Crystal  Symmetry  System  Theory  Remark  Result  lab value
Pt4PbBi2Sb  Pmm2  +3% (001) biaxial strain, out-of-plane dimension fixed  GGA-PBE  -  average nearest-neighbor distance 2.870 Å; smallest first-neighbour distance of lead 2.972 Å; maximum distance from Pb to its first-shell neighbors 2.980 Å  -
LiZn2  P6/mmm  -  PET-OMat-S (machine-learned potential)  without LO-TO splitting  highest Γ-point phonon frequency 276 cm⁻¹  -
WRe2S3Se3  -  sheet, under an in-plane biaxial strain of +1%  HSE06@PBE  doubtful  electron affinity 4.01 eV  -
GeSiO4  Cmmm  -  PET-OMat-S (machine-learned potential)  without LO-TO splitting  highest Γ-point phonon frequency 840 cm⁻¹  -
Ge3SiO8  C2  -  GLLB-SC  -  harmonic mean of the directional hole effective masses 3.497 mₑ  -
In6PAs2Sb3  Cm  +0.5% (100) biaxial strain  r²SCAN  -  lattice parameter along the a axis 5.857 Å; b lattice parameter 5.890 Å; lattice parameter c 18.38 Å; density 6.470 g/cm3; average nearest-neighbor distance 2.782 Å; smallest first-neighbour distance of indium 2.647 Å  -
Mn2CoO3  Immm  -0.8% (001) biaxial strain  MACE-MPA-0 (machine-learned potential)  -  mean atomic volume 11.1 Å³/atom  -
W3MoSSe7  P3m1  -  rev-vdW-DF2  -  calculated bandgap energy 0.83 eV  -
2H-WSe2  -  -0.8% (0001) biaxial strain  PBE+D3(BJ)  -  lattice parameter along the a axis 3.254 Å; lattice parameter c 12.83 Å; density 9.645 g/cm3; average nearest-neighbor distance 2.531 Å; smallest first-neighbour distance of tungsten 2.531 Å; maximum distance from W to its first-shell neighbors 2.531 Å  unstrained WSe2 (2H, P63/mmc): a = 3.286 Å; unstrained WSe2 (hexagonal, P63/mmc): density 9.2 g/cm³ (298 K)
ZrHfMoSi6  P2  -  MACE-MPA-0 (machine-learned potential)  -  formation energy from the elements -0.44 eV atom⁻¹  -
Mg3CdHgSSe4  Pm  +2.4% (001) biaxial strain, out-of-plane dimension fixed  GGA-PBEsol  -  harmonic mean of the directional hole effective masses 0.238 mₑ; strain energy 10.31 meV atom⁻¹; average in-plane stress (tensile positive) 2.570 GPa  -
Ca2Zn3Se2Te3  R3m  -  GGA-PBE  -  mean atomic volume 31.9 Å³/atom  -